## Ir2Ni2Cu2AlGa5 (I4mm)
DFT-r2SCAN results
lattice parameter a: 4.237 angstrom
cell length c: 17.35 angstrom
density ρ: 10.71 g/cm3
average nearest-neighbor distance: 2.542 angstrom
shortest Ni nearest-neighbour distance: 2.498 angstrom
maximum first-shell Ni–neighbour separation r_max: 2.996 angstrom

## ScAu6Zn (C2/m), ordered P4/mmm structure
DFT-PBEsol results
lattice parameter a: 8.225 angstrom
lattice parameter b: 8.209 angstrom
cell length c: 4.016 angstrom
density ρ: 15.83 g/cm3
average nearest-neighbor distance: 2.864 angstrom